formula, symmetry, system, observed, theory, remark, result
BaCuZrO4, "I4mm, No. 107", at 2 GPa, -, DFT-PBE, -, volume 13.6 Å³/atom
WO3, P-421m, -1% biaxial strain in the (001) plane, unstrained WO3 (P21/c): density = 7.16 g/cm³ (specific gravity), DFT-PBE, -, lattice constant a 7.570 Å; lattice constant c 3.978 Å; density 6.755 g/cm³; mean distance to the nearest neighbour 1.809 Å; shortest distance from W to its first shell of neighbours 1.773 Å; longest distance from W to its first shell of neighbours 2.209 Å
HfVCSi, "R3m, No. 160", at 20 GPa, -, DFT-PBEsol, -, volume 12.2 Å³/atom
HfTiTaN3, "P3m1, No. 156", -, -, DFT (LDA), -, formation energy -1.90 eV/atom
WNbS4, "P-6m2, No. 187", -, -, PBE+D3(BJ), -, formation energy -1.04 eV/atom
CdSn2O3, P21/m, -, -, DFT-PBEsol, -, volume 17.5 Å³/atom
Ga2HfZrP4F2, "Imm2, No. 44", at 4 GPa, -, DFT-PBEsol, -, volume 18.0 Å³/atom
AlGa3As2Sb2, P1, P1 order with 42% unlike pairs, -, DFT-PBE, -, density 4.874 g/cm³; mean distance to the nearest neighbour 2.542 Å; lattice constant a 7.317 Å; lattice constant b 7.342 Å; lattice constant c 8.471 Å
CoIr2Si6, "I4/mmm, No. 139", -, -, DFT-r2SCAN, -, calculated band gap 0.00 eV
ScAsO4, I41/a, -, -, DFT-PBEsol, -, calculated smallest direct gap 3.579 eV
Ta2NbAsO10, "Amm2, No. 38", (001) in-plane biaxial strain of -1.5%, -, DFT-PBE, -, "energy relative to the unstrained cell 3.910 meV/atom; mean in-plane stress, positive in tension -2.556 GPa"
CdZnS2, "P3m1, No. 156", (0001) in-plane biaxial strain of -1.2%, -, Stillinger-Weber (force field), -, volume 21.8 Å³/atom
PBr3, "P63, No. 173", "ε_biax = +1% in the (0001) plane, all other strains zero", -, r2SCAN+D3(BJ), -, mean distance to the nearest neighbour 2.237 Å; shortest distance from Br to its first shell of neighbours 2.237 Å; longest distance from Br to its first shell of neighbours 2.237 Å
Mg4ZnSb, "R-3m, No. 166", -, -, DFT-PBEsol, -, calculated band gap 0.00 eV
Cs2BrI, "P4/mmm, No. 123", (001) in-plane biaxial strain of -1.5%, -, DFT-PBE, without LO-TO splitting, highest zone-center phonon frequency 75 cm-1
CoAg, Pm-3m, -, -, WC, -, formation energy 0.55 eV/atom